compound; symmetry; case; theory; remark; activation energy of F's diffusion with 2% of its sites empty, in dynamics under a potential corrected by DFT [eV]
orthorhombic Pb₂ZnF₆; No. 64; element: F, temperature: 800, vacancies: 2; PET-MAD corrected by r2SCAN, by classical dynamics; the mean slope of a curved Arrhenius plot; 0.41